Computed values

crystal, space group, system, functional, result
BaCuF4, I4/mcm, temperature: 300, "Boltzmann equation in PET-OMat, on a structure that the potential relaxed and DFT didn't", "mean ratio of phonon linewidth to phonon frequency at 300 K from the Boltzmann equation with MLIP force constants 6.49 %; κC/(κP + κC) at 300 K (phonon BTE, ML potential) 16.05 %; MLIP-BTE ratio of four-phonon to total scattering for heat-conducting modes at T = 300 K 21.3 %; MLIP-BTE mean free path Λ50 at 50% thermal conductivity accumulation at 300 K 16.2 nm"
AgCdSI, Pna2₁, temperature: 300, "Boltzmann equation in PET-MAD, on a structure that the potential relaxed and DFT didn't", mean ratio of phonon linewidth to phonon frequency at 300 K from the Boltzmann equation with MLIP force constants 32.70 %
Cs₂Te₂Se, Cc, temperature: 300, "Boltzmann equation in PET-MAD, on a structure that the potential relaxed and DFT didn't", mean ratio of phonon linewidth to phonon frequency at 300 K from the Boltzmann equation with MLIP force constants 6.38 %
B2O3, Fdd2, temperature: 300, "Boltzmann equation in PET-MAD, on a structure that the potential relaxed and DFT didn't", mean ratio of phonon linewidth to phonon frequency at 300 K from the Boltzmann equation with MLIP force constants 14.76 %
Pb₄Bi₃Fe₂Cr₃O₁₆, C2, temperature: 300, "Boltzmann equation in PET-OMat, on a structure that the potential relaxed and DFT didn't", "mean ratio of phonon linewidth to phonon frequency at 300 K from the Boltzmann equation with MLIP force constants 6.41 %; κC/(κP + κC) at 300 K (phonon BTE, ML potential) 54.67 %; MLIP-BTE ratio of four-phonon to total scattering for heat-conducting modes at T = 300 K 13.1 %; MLIP-BTE mean free path Λ50 at 50% thermal conductivity accumulation at 300 K 3.0 nm"
CsGaBr₄, Pna2₁, temperature: 300, "Boltzmann equation in PET-MAD, on a structure that the potential relaxed and DFT didn't", mean ratio of phonon linewidth to phonon frequency at 300 K from the Boltzmann equation with MLIP force constants 32.27 %
Cs₃TaO₄, Pnma, temperature: 300, "Boltzmann equation in PET-MAD, on a structure that the potential relaxed and DFT didn't", mean ratio of phonon linewidth to phonon frequency at 300 K from the Boltzmann equation with MLIP force constants 22.00 %
Na₃SnB₁₂Cl₁₅, R3, temperature: 300, "Boltzmann equation in PET-MAD, on a structure that the potential relaxed and DFT didn't", mean ratio of phonon linewidth to phonon frequency at 300 K from the Boltzmann equation with MLIP force constants 15.10 %
CsPO₃, P-42₁c, temperature: 300, "Boltzmann equation in PET-MAD, on a structure that the potential relaxed and DFT didn't", mean ratio of phonon linewidth to phonon frequency at 300 K from the Boltzmann equation with MLIP force constants 9.90 %
NiPd4O5, P42/m, temperature: 300, "Boltzmann equation in PET-OMat, on a structure that the potential relaxed and DFT didn't", "mean ratio of phonon linewidth to phonon frequency at 300 K from the Boltzmann equation with MLIP force constants 0.47 %; κC/(κP + κC) at 300 K (phonon BTE, ML potential) 0.78 %; MLIP-BTE ratio of four-phonon to total scattering for heat-conducting modes at T = 300 K 10.1 %; MLIP-BTE mean free path Λ50 at 50% thermal conductivity accumulation at 300 K 147.9 nm"
RuBeSi, I4mm, "temperature: 300, grain: 20", "Boltzmann equation in PET-MAD, on a structure that the potential relaxed and DFT didn't", "mean ratio of phonon linewidth to phonon frequency at 300 K from the Boltzmann equation with MLIP force constants 0.80 %; κC/(κP + κC) at 300 K (phonon BTE, ML potential) 0.00 %; MLIP-BTE ratio of four-phonon to total scattering for heat-conducting modes at T = 300 K 3.0 %; MLIP-BTE mean free path Λ50 at 50% thermal conductivity accumulation at 300 K 25.9 nm"
Mg3MnO4, Pm-3m, "temperature: 300, grain: 20", "Boltzmann equation in PET-OMat, on a structure that the potential relaxed and DFT didn't", "mean ratio of phonon linewidth to phonon frequency at 300 K from the Boltzmann equation with MLIP force constants 1.91 %; κC/(κP + κC) at 300 K (phonon BTE, ML potential) 3.24 %; MLIP-BTE ratio of four-phonon to total scattering for heat-conducting modes at T = 300 K 10.1 %; MLIP-BTE mean free path Λ50 at 50% thermal conductivity accumulation at 300 K 52.3 nm"